First-principles data

According to r2SCAN on HSE06 geometries, interstitial H next to substitutional Mg on the Hf site (Hᵢ–Mg_Hf) in monoclinic HfO₂ in P2₁/c, #14 (charge 0, spin 1/2, about C1 symmetry, nucleus: O with 3 Hf at 2.08 to 2.15 Å and 1 O at 2.34 Å, 2.34 Å from the atom with the most spin) (remark: this charge is never the stable one; in a test radical the isotropic part was over 25% off the all-electron value) has an isotropic part of the ¹⁷O hyperfine tensor of -50.6 MHz and an anisotropic ¹⁷O hyperfine coupling constant b (A∥ = a + 2b) of -41.5 MHz. At the r2SCAN on HSE06 geometries level, F on O's site next to a vacancy of Al in alpha-Al2O3 in R-3c (charge -1, spin 1/2, about C1 symmetry, nucleus: O with 3 Al at 1.87 to 1.94 Å, with the most spin) (remark: in a test radical the isotropic part was over 25% off the all-electron value) shows an isotropic part of the ¹⁷O hyperfine tensor of -91.9 MHz and an anisotropic ¹⁷O hyperfine coupling constant b (A∥ = a + 2b) of -109 MHz. According to HSE06, an O monovacancy next to substitutional C on the Si site (V_O–C_Si) in α-quartz SiO₂ (charge -1, spin 1/2, about C1 symmetry, nucleus: O with 2 Si at 1.62 to 1.65 Å, 3.08 Å from the atom with the most spin) has an isotropic part of the ¹⁷O hyperfine tensor of -8.03 MHz, an anisotropic ¹⁷O hyperfine coupling constant b (A∥ = a + 2b) of -0.96 MHz, a ¹⁷O C_Q of -6.32 MHz, a nuclear quadrupole coupling asymmetry η of 0.13, a spin-up minus spin-down electron count in the atom's Voronoi cell of 0.009 electrons and a l = 0 projected spin population in the atom's PAW sphere of 0.001 electrons. At the DD-PBE0 on HSE06 geometries level, substitutional Pt on the Ga site (Pt_Ga) in InGaZnO₄ in P2/m, #10 (Ga and Zn ordered in rows, charge +2, spin 1/2, about C1 symmetry, nucleus: O with 1 Pt at 1.91 Å, 1 Ga at 1.93 Å and 1 Zn at 2.13 Å, 1.91 Å from the atom with the most spin) shows an isotropic part of the ¹⁷O hyperfine tensor of -37.1 MHz, an anisotropic ¹⁷O hyperfine coupling constant b (A∥ = a + 2b) of -24.2 MHz, a ¹⁷O C_Q of 9.92 MHz and a spin-up minus spin-down electron count in the atom's Voronoi cell of 0.134 electrons. According to PBEsol on HSE06 geometries, substitutional As on the O site (As_O) in monoclinic ZrO₂ (charge 0, spin 1/2, on the O site with 3 Zr at a mean 2.09 Å, about C1 symmetry, nucleus: O with 3 Zr at 2.08 to 2.23 Å, 2.6 Å from the atom with the most spin) (remark: this charge is never the stable one) has an isotropic part of the ¹⁷O hyperfine tensor of -14.5 MHz, an anisotropic ¹⁷O hyperfine coupling constant b (A∥ = a + 2b) of -7.23 MHz, a ¹⁷O C_Q of -1.11 MHz and a spin-up minus spin-down electron count in the atom's Voronoi cell of 0.050 electrons. At the PBEsol on HSE06 geometries level, interstitial N in beta-Ga2O3 in C2/m (charge 0, spin 1/2, about C1 symmetry, nucleus: O with 3 Ga at 1.83 to 1.97 Å, 3.63 Å from the atom with the most spin) shows an isotropic part of the ¹⁷O hyperfine tensor of -10.5 MHz, an anisotropic ¹⁷O hyperfine coupling constant b (A∥ = a + 2b) of -2.71 MHz, a ¹⁷O C_Q of 4.85 MHz and a spin-up minus spin-down electron count in the atom's Voronoi cell of 0.016 electrons.